Computed values

According to a mean-field microkinetic model on r²SCAN+rVV10//rev-vdW-DF2 (worse than guessing on published processes), thermal ALD of ruthenium films on Ru(0001) from the cyclohexadiene complex Ru(chd)(CO)3 with CH3CH2OH as the second reactant (doses: 10 Pa for 2 s then 100 Pa for 10 s, with 5 s purges, chd: 1,3-cyclohexadiene) (remark: this model missed its lab check; the model has no sink for the precursor's carbon, so any that stays limits growth; unlimited, CVD-like growth from an endless supply of gas, with solid C favoured) has a net growth per cycle (GPC) of Ru at 300 °C of 110 atoms/nm² and a net growth per cycle (GPC) of Ru at 400 °C of 7800 atoms/nm².